DFT results

Cu1 Li1 Pt1 [Imma, no. 74] / SevenNet-0 (machine-learned potential) (remark: without LO-TO splitting) / highest zone-center phonon frequency 328 cm⁻¹
Ti2Nb5 [C2/m] / GGA-PBE / density of states within about 0.2 eV of the Fermi level 1.575 states/eV per atom
K2Cd3Te4 [P-43m], at 1 GPa / GGA-PBE / calculated smallest direct gap 0.938 eV
Pb3SnTi2O9 [P-3m1] / GGA-PBE / volume 13.1 Å³ per atom
MnFePtNi [Pmmm] / GGA-PBEsol / longest distance from Pt to its first shell of neighbours 2.596 Å
Au1 In1 [P4/mmm, no. 123], Cmmm starting structure / PET-OMat-S (machine-learned potential) / formation energy -0.13 eV per atom [experimental value: Au1 In1 (phase not stated): formation enthalpy = -10.8 kcal/mol (298.15 K)]
In3 Pd1 [Pm3̄m, no. 221], cell parameters taken from PdCd₃ / LAK / mean Fermi velocity 11.57 10⁵ m/s
Ag3Pd3GaSb [R3m] / GGA-PBEsol / formation energy -0.13 eV per atom
Ba2 In1 Nb1 O6 [P4/mmm, no. 123] / GGA-PBE (remark: doubtful: the gap is so narrow that the bands may be inverted) / hole mass (harmonic mean over directions) 0.635 m_e
Bi1 Cr4 Li1 O8 [Imm2, no. 44] / r²SCAN / largest spin moment on one atom 2.816 μB
Co1 P1 W1 [Pnma, no. 62], +2.4% shear deformation between [010] and [001] / LDA / calculated band gap 0.00 eV
In2GaAlSb4 [P3m1], -1.2% biaxial strain in the (11-20) plane / TPSS / calculated band gap 0.00 eV
Br2 Hf1 K1 P1 [P6̄m2, no. 187] / PW91 / lowest optical phonon at the zone centre (negative if imaginary) 54.00 cm⁻¹
As [Im-3m] / AM05 / density of states within about 0.2 eV of the Fermi level 0.512 states/eV per atom / mean Fermi velocity 15.13 10⁵ m/s
Au1 In5 S8 [F4̄3m, no. 216] / PET-MAD-S 1.6 (machine-learned potential) (remark: without LO-TO splitting) / highest zone-center phonon frequency 361 cm⁻¹
As2 Cd2 O5 [P3̄m1, no. 164] / MACE-MPA-0 (machine-learned potential) (remark: doubtful: it includes the strain energy of another functional's geometry) / formation energy -0.92 eV per atom
α-quartz SiO₂, ε_biax = +2.25% in the (0001) plane / GGA-PBEsol / energy relative to the unstrained cell 2.154 meV/atom / mean in-plane stress, positive in tension 1.547 GPa
Co1 Ir1 Si2 [P2₁, no. 4] / PET-OMat-S (machine-learned potential) / formation energy -0.57 eV per atom
Al1 F1 H2 [P4/mmm, no. 123] / GGA-PBEsol / volume 10.6 Å³ per atom
Sc2GaAlO6 [Cm] / GGA-PBEsol / lattice constant a 11.76 Å / lattice constant b 3.054 Å / lattice constant c 6.362 Å / density 4.291 g/cm³ / mean distance to the nearest neighbour 1.923 Å / β of the conventional cell 106.9 °
Zr3TiZnAl3 [Pm] / PW91 (remark: doubtful) / density of states at the Fermi level 0.856 states/eV per atom
Ni2 Si2 Y1 [I4/mmm, no. 139] / GGA-PBEsol / resistivity times mean free path, ρλ (along c) 7.546 10⁻¹⁶ Ω m²
Cu [I4/mmm] / WC / density of states within about 0.2 eV of the Fermi level 0.309 states/eV per atom / mean Fermi velocity 10.76 10⁵ m/s
C1 Si3 [R3m, no. 160] / GGA-PBE / density of states within about 0.2 eV of the Fermi level 0.188 states/eV per atom / mean Fermi velocity 6.457 10⁵ m/s
Fe1 Mn1 [P4/nmm, no. 129], ε_biax = +1.5% in the (001) plane / GGA-PBEsol / density of states within about 0.2 eV of the Fermi level 1.379 states/eV per atom / mean Fermi velocity 1.827 10⁵ m/s / spin polarisation near the Fermi level 51.06 % / largest spin moment on one atom 2.199 μB / energy relative to the unstrained cell 3.917 meV/atom / mean in-plane stress, positive in tension 3.883 GPa
As1 Cl1 Cu1 La1 [R3m, no. 160] / GGA-PBE / mean electron effective mass 1.19 electron masses
Al1 Ga1 O3 [R3m, no. 160] / TPSS / hole mass (harmonic mean over directions) 0.760 m_e
ordered Ge₀.₅Sn₀.₅O [P4/nmm, no. 129] / HSE06@PBE / calculated band gap 0.95 eV
Ca3GeS [Pm-3m] / PET-OMAD-S (machine-learned potential) / shear modulus (Hill average) 27.51 GPa / Young's modulus (Hill average) 66.92 GPa / elastic constant C11 112.0 GPa / elastic constant C12 2.93 GPa / elastic constant C44 16.74 GPa
Al2 C4 Nb3 Ti3 [P3m1, no. 156] / r²SCAN / formation energy -0.81 eV per atom
C14 TiMn₂ / GGA-PBEsol / density of states within about 0.4 eV of the Fermi level 1.233 states/eV per atom
Cr3 O8 Si1 [Pmmm, no. 47], +1.6% uniaxial deformation along [001] / PET-OMat-S (machine-learned potential) / energy relative to the unstrained cell 2.944 meV/atom / uniaxial stress, positive in tension 6.183 GPa